1. amorphous Si3N4 slab terminated by F (4.3 per nm²) and NH (4.3 per nm²), reaction N-H* + Hf(NEtMe)4 → N-Hf(NEtMe)3* + HNEtMe (Hf(NEtMe)4 = tetrakis(ethylmethylamido)hafnium), slab cell with a surface area of 1.16 nm²: HSE06-D3(BJ)//r2SCAN+rVV10 (remark: r2SCAN+rVV10 missed its lab check on barriers; crowded by its periodic images; its edge-sharing tetrahedra may be unusually reactive; one patch of a glass that a learned potential made; the slab has a lower form) activation barrier (from the adsorbed state) 0.73 eV, transition-state energy (relative to the separated reactants) -0.74 eV
2. amorphous TiO2 with adsorbed O-Ru(EtCp)* (OH density 4.1 per nm²) from the reaction of Ru(EtCp)(NC4H4) with O-H* that releases pyrrole (C4H4NH), reaction Ru(EtCp)* + H2 → RuH* + EtCpH, slab cell with a surface area of 1.46 nm²: rev-vdW-DF2//r2SCAN+rVV10 (remark: not checked against measurements; from a constrained structure, not a true saddle; one patch of a glass that a learned potential made) activation barrier (from the adsorbed state) 1.60 eV, transition-state energy (relative to the separated reactants) 1.41 eV